First-principles data

## CrPt₃ (I4/mmm), magnetic moments reversed on every other (110) plane
r2SCAN results
density of states within about 0.4 eV of the Fermi level: 1.002 states/eV per atom
largest spin moment on one atom: 3.199 μB
experimental value: CrPt3 (Pm-3m): ordered moment = 2.22 μB (for Cr, 300 K, ordered alloy)